BaAgBiS3 (P21/m); optB88-vdW (remark: doubtful); hole conductivity effective mass (directional harmonic mean) 1.409 m_0
InGaSe2Te2 (P1); r²SCAN+rVV10+SOC; hole conductivity effective mass (directional harmonic mean) 0.406 m_0
Fr4RbBr5 (Immm); HISS (remark: doubtful); hole conductivity effective mass (directional harmonic mean) 1.691 m_0
Ga$_{4}$Se$_{3}$S (C2/m, monoclinic), two-dimensional (2D) nanosheet, layer count 2; rVV10; hole conductivity effective mass (directional harmonic mean) 1.920 m_0
InMnGaF$_{6}$ (P312, trigonal); HISS; hole conductivity effective mass (directional harmonic mean) 1.670 m_0; max. atomic spin moment m$_{s}$ 4.495 Bohr magnetons
Ba$_{2}$CaS$_{3}$ (Immm, orthorhombic); DFT-r2SCAN; hole conductivity effective mass (directional harmonic mean) 0.619 m_0
Sb$_{4}$S$_{2}$SeTe$_{3}$ (Cm, monoclinic); r²SCAN+D3(BJ); hole conductivity effective mass (directional harmonic mean) 0.274 m_0
AgAl$_{5}$Se$_{8}$ (P-42m, tetragonal); AK13; hole conductivity effective mass (directional harmonic mean) 1.180 m_0